Q: What does GGA-PBEsol give for W<sub>8</sub>NbMo intermetallic (P-1)?
A: The volume is 15.8 Å³/atom.

Task: estimate the PET-OMAD-S (machine-learned potential) result for the scandium gallium aluminum nitride ScGaAl<sub>2</sub>N<sub>4</sub> (P2/m).
Answer: volume 9.3 Å³/atom

Task: estimate the mBEEF result for Ba<sub>2</sub>Ca<sub>2</sub>P<sub>2</sub>O (I4/mmm).
Answer: volume 26.2 Å³/atom

Task: estimate the optB88-vdW result for the gallium aluminum nitride GaAlN<sub>2</sub> (P4/mmm) (at 12 GPa).
Answer: volume 8.9 Å³/atom

Task: estimate the HISS result for the lithium sodium hafnium telluride Li<sub>2</sub>Na<sub>2</sub>HfTe<sub>4</sub> (C222).
Answer: volume 54.1 Å³/atom

Task: estimate the GGA-PBEsol result for Sc<sub>2</sub>CoIn intermetallic (Cmmm).
Answer: volume 18.2 Å³/atom

Task: estimate the GGA-PBEsol result for Ge<sub>3</sub>SnO<sub>8</sub> (Pmmm).
Answer: volume 10.1 Å³/atom

Task: estimate the EAM (force field) result for TaAg<sub>2</sub>Cu<sub>3</sub> intermetallic (P4mm) (at 4 GPa) (remark: doubtful: it relaxed to a cell whose proportions differ from the given one's by over 8%).
Answer: volume 14.3 Å³/atom